{"formula": "SnSe", "case": "nanosheet, biaxial in-plane strain ε = +2%", "xc": "PBEsol", "EA [eV]": 3.59}
{"formula": "La2IrSn4", "sg": "No. 38", "case": "(010) in-plane biaxial strain of +3%", "xc": "PBEsol", "density of states within about 0.2 eV of the Fermi energy [states/eV per atom]": 0.534, "ΔE vs. the undeformed cell [meV atom⁻¹]": 16.22, "average in-plane normal stress (+ tensile, − compressive) [GPa]": 3.368}
{"formula": "CdSnO3", "sg": "No. 155", "case": "(11-20) in-plane biaxial strain of +3%, no out-of-plane cell relaxation", "xc": "PBE+D3", "ΔE vs. the undeformed cell [meV atom⁻¹]": 20.70, "average in-plane normal stress (+ tensile, − compressive) [GPa]": 7.600}
{"formula": "ZrTiN2", "sg": "No. 123", "case": "ε_[001] = +1%, uniaxial", "xc": "optB88-vdW", "remark": "without LO-TO splitting", "maximum zone-center phonon frequency (no LO-TO splitting) [cm⁻¹]": 561}
{"formula": "GeSi4", "sg": "No. 160", "case": "(10-10) in-plane biaxial strain of +1%", "xc": "PET-OMAD-S (machine-learned potential)", "volume [Å³/atom]": 20.8}
{"formula": "Ba2H6CoO6", "sg": "P21/c", "case": "+3.6% biaxial strain in the (010) plane, other dimensions held", "xc": "PBE", "average nearest-neighbour interatomic distance [angstrom]": 1.276, "shortest Co–X distance (X in the first shell) [angstrom]": 2.054, "largest Co–ligand distance in the first coordination shell [angstrom]": 2.148}
{"formula": "InBN2", "sg": "No. 187", "case": "lattice fixed to that of GaBN2", "xc": "HSE06", "calculated E_gap [eV]": 0.00}
{"formula": "Na2HCl", "sg": "P4/mbm", "xc": "PBE", "formation energy per atom [eV atom⁻¹]": -0.86}